First-principles data

Task: estimate the r2SCAN+rVV10 result for the (110) surface of PbTe2 (Pa-3) (ending in half a plane of Pb2Te2 over Te).
Answer: work function φ 4.43 eV

Task: estimate the r2SCAN+rVV10 result for a random solid solution of BₓPd₁₋ₓN (x = 0.967) (P6₃/mmc, #194) (remark: The cell didn't keep the structure that is given, since its atoms moved up to 1.3 Å from their sites, the atoms of one kind of site moved 0.32 Å together and it was strained by 11%, so its values are those of a distorted form).
Answer: formation energy from the elements -1.27 eV atom⁻¹

Q: What does HSE06 give for the C–Cu complex (C(O)–Cuᵢ) in α-quartz silica (P3₂21, #154) (remark: the host may rearrange around C_O–Cu_i(-3); C_O–Cu_i(-3) may not be converged)?
A: The metastable (3−/2−) defect level above the top of the valence band is 6.80 eV and the metastable (3−/2−) defect level below the bottom of the conduction band is 0.98 eV.

Task: estimate the HSE06 result for a substitutional As impurity at the S site in AgCu₂PS₄ (Pmn2₁, #31) (Wyckoff position 4b at (0.22, 0.66, 0.63)) (remark: further charges may be stable).
Answer: (−/0) defect level above the top of the valence band 0.86 eV and (−/0) defect level below the bottom of the conduction band 1.57 eV

Q: What does HSE06 give for the (010) facet of Ca₂InRhO₆ (P2₁/c, #14) (terminated by O over O, from the bulk band edges)?
A: The E_vac − E_CBM is 4.20 eV.

Task: estimate the r2SCAN+rVV10 with HSE06 band edges result for F on Se's site in Mg4Se3S (Pmn21) (site 4b at 0.25 0.33 0.12, in the growth that favours it most).
Answer: ΔHf (EF = E_VBM + Eg/2) 0.99 eV

Q: What does HSE06 give for a substitutional N impurity at the Se site in BaLaAuSeS₂ (Cmcm, #63)?
A: The (−/0) defect level above the top of the valence band is 0.54 eV and the (−/0) defect level below the bottom of the conduction band is 1.90 eV.

Q: What does r2SCAN with HSE06 band edges give for O on As's site in LaZn3As3 (Pnma) (site 4c at 0.41 0.25 0.38, in the growth that favours it most)?
A: The formation energy (charge +1, Fermi level at VBM) is 1.56 eV, the formation energy (charge 0, Fermi level at VBM) is 2.00 eV and the formation energy (charge -1, Fermi level at VBM) is 2.50 eV.

Q: What does r2SCAN give for the (201̄) facet of 9M-barium iridate (terminated by Ba (out of BaO) over O, 2 O, BaO₂ (out of BaO₃) and Ir)?
A: The work function φ is 2.89 eV.

Task: estimate the HSE06 result for an O-site vacancy in Y₃TaO₇ (Cmcm, #63) (Wyck. 16h, x/a = 0.2, y/b = 0.38, z/c = 0.53) (remark: The perfect crystal gains by a distortion that a defect or a carrier set off in another calculation, so it is probably unstable at 0 K, and these numbers are for the undistorted form).
Answer: (0/2+) defect level above the top of the valence band 3.95 eV, (0/2+) defect level below the bottom of the conduction band 1.17 eV, (−/0) defect level above the top of the valence band 4.12 eV, (−/0) defect level below the bottom of the conduction band 1.01 eV, (2−/−) defect level above the top of the valence band 4.22 eV and (2−/−) defect level below the bottom of the conduction band 0.90 eV

Task: estimate the r2SCAN result for the (021) facet of Ti₆NbZn₅ (Cmmm, #65) (terminated by Ti over Zn, Ti and Zn).
Answer: work function φ 3.52 eV

Task: estimate the r2SCAN result for Sr on Hf's site next to Ta on Hf's site in HfO2 (Pca21) (remark: some electrons of Sr_Hf–Ta_Hf(-4) may be the host's own; some electrons of Sr_Hf–Ta_Hf(-5) may be the host's own; Sr_Hf–Ta_Hf(-5) may not be converged).
Answer: (5−/4−) defect level above the top of the valence band 4.89 eV

Task: estimate the r2SCAN result for an O self-interstitial in C-type yttrium oxide.
Answer: (+/2+) defect level above the top of the valence band -0.40 eV, (0/+) defect level above the top of the valence band 0.09 eV and (2−/0) defect level above the top of the valence band 1.22 eV

Task: estimate the r2SCAN result for the (110) facet of Dy₂Pd₂In (P4/mbm, #127) (terminated by Dy over 2 In and, on the other side, terminated by Pd over Dy₂Pd₂).
Answer: average surface energy of the two slab faces 1.33 J/m^2 and average isotropic surface stress (positive = tensile) 1.1 N/m

Task: estimate the HSE06 result for the Sn–Sn complex (Sn(Ga)–Sn(Ga)) in wurtzite gallium nitride.
Answer: pair binding energy (Fermi energy at the valence band edge, positive if bound) -0.50 eV, pair binding energy (Fermi energy at mid-gap, positive if bound) -0.50 eV, pair binding energy (Fermi energy at the conduction band edge, positive if bound) -0.37 eV and pair binding energy (neutral defects, positive if bound) -0.36 eV

Task: estimate the r2SCAN with HSE06 band edges result for Ag vacancy in AgSnO(AsO4) (C2/c) (remark: further charges may be stable).
Answer: (−/0) defect level above the top of the valence band 1.06 eV and (−/0) defect level below the bottom of the conduction band 1.23 eV